amorphous SiO₂ with 4.1 OH/nm², reaction O-H* + HfCl4 → O-HfCl3* + HCl at a full inhibitor layer of (tert-butyl)(dimethylamino)dimethylsilane (bound by SiMe2(tBu)(NMe2) + H* → SiC6H15* + C2H7N; 2.1 per nm²), less one molecule per cell,, 1.45 nm² cell by optB88-vdW//r2SCAN+rVV10 (remark: not checked against measurements; one patch of a glass that a learned potential made; the slab has a lower form) => transition-state energy (relative to the separated reactants) -0.64 eV, activation barrier (from the adsorbed state) 0.55 eV, shift of the transition-state energy by the inhibitor (inhibited less uninhibited surface, each at its best site) 0.05 eV, reaction energy (from the separated reactants to the adsorbed products) -0.80 eV, reaction energy (from the separated reactants to the separated products) -0.55 eV
amorphous HfO2 with 6.7 OH per nm², reaction O-H* + Hf(NO3)4 → O-Hf(NO3)3* + HNO3 at a full inhibitor layer of butanethiol (bound by BuSH + OH* → C4H9S* + H2O; 3.3 per nm²), less one molecule per cell,, 1.19 nm² cell by ωB97M-V//r2SCAN+rVV10 (remark: not checked against measurements; a higher saddle may lie on the way; an unconfirmed saddle; one patch of a glass that a learned potential made) => transition-state energy (relative to the separated reactants) -1.39 eV, activation barrier (from the adsorbed state) 0.41 eV, shift of the transition-state energy by the inhibitor (inhibited less uninhibited surface, each at its best site) 0.26 eV
bare copper(111), reaction RuO4 → RuO3* + O* at a full inhibitor layer of butyltrihydroxysilane (bound by Si(nBu)(OH)3 → SiC4H11O3* + ½ H2; 5.4 per nm²), less one molecule per cell,, 1.48 nm² cell by optB88-vdW//r2SCAN+rVV10 (remark: not checked against measurements; the inhibitors move aside, over an unknown barrier; the reference layer relaxed to a lower form; the top may be a constrained point on the way into the layer) => transition-state energy (relative to the separated reactants) -0.15 eV, shift of the transition-state energy by the inhibitor (inhibited less uninhibited surface, each at its best site) 1.74 eV
clean (100)-oriented TiN surface, reaction Ru(tmm)(CO)3 → Ru(tmm)(CO)2* + CO* (Ru(tmm)(CO)3 = tricarbonyl(trimethylenemethane)ruthenium) at a full inhibitor layer of methanesulfonic acid (bound by MeSO3H → CH3SO3* + ½ H2; 5.6 per nm²), less one molecule per cell,, 1.78 nm² cell by r2SCAN+rVV10 (remark: not checked against measurements; its electronic state is in doubt) => transition-state energy (relative to the separated reactants) 1.08 eV, activation barrier (from the adsorbed state) 1.90 eV, shift of the transition-state energy by the inhibitor (inhibited less uninhibited surface, each at its best site) 1.85 eV, reaction energy (from the separated reactants to the adsorbed products) 0.17 eV
Ru(0001), with a quarter layer of O in hcp hollows (2×2), reaction MoCl5 → MoCl4* + Cl* at a full inhibitor layer of aniline (bound by aniline → C6H6N* + ½ H2; 4.0 per nm²), 1.76 nm² cell by optB88-vdW//r2SCAN+rVV10 (remark: not checked against measurements; the top may be a constrained point on the way into the layer) => transition-state energy (relative to the separated reactants) -0.81 eV, shift of the transition-state energy by the inhibitor (inhibited less uninhibited surface, each at its best site) 2.68 eV
bare tungsten(110), reaction MoCl5 → MoCl4* + Cl* at a full inhibitor layer of imidazole (bound by imidazole → C3H3N2* + ½ H2; 6.1 per nm²), 1.48 nm² cell by r2SCAN+rVV10 (remark: not checked against measurements; the inhibitors move aside, over an unknown barrier) => transition-state energy (relative to the separated reactants) -2.17 eV, shift of the transition-state energy by the inhibitor (inhibited less uninhibited surface, each at its best site) 4.59 eV
Mo(110) + (2×1)-O(3-fold hollow) at θ = 1/2, reaction Ru(EtCp)2 → C14H17Ru* + H* (by C-H scission, on the surface's metal atoms; Ru(EtCp)2 = bis(ethylcyclopentadienyl)ruthenium) at a full inhibitor layer of aniline (bound by aniline → C6H6N* + ½ H2; 3.9 per nm²), 1.82 nm² cell by optB88-vdW//r2SCAN+rVV10 (remark: not checked against measurements) => transition-state energy (relative to the separated reactants) 2.48 eV, activation barrier (from the adsorbed state) 3.34 eV, shift of the transition-state energy by the inhibitor (inhibited less uninhibited surface, each at its best site) 2.86 eV, reaction energy (from the separated reactants to the adsorbed products) 2.03 eV
amorphous Al₂O₃ with 7.2 OH/nm², reaction O-H* + InMe3 → O-InMe2* + CH4 (InMe3 = trimethylindium) at a full inhibitor layer of aniline (bound by aniline + OH* → C6H6N* + H2O; 4.5 per nm²), 1.11 nm² cell by rev-vdW-DF2//r2SCAN+rVV10 (remark: not checked against measurements; one patch of a glass that a learned potential made; the slab has a lower form) => transition-state energy (relative to the separated reactants) 1.19 eV, activation barrier (from the adsorbed state) 1.59 eV, shift of the transition-state energy by the inhibitor (inhibited less uninhibited surface, each at its best site) 1.88 eV, reaction energy (from the separated reactants to the adsorbed products) 0.51 eV, reaction energy (from the separated reactants to the separated products) -1.26 eV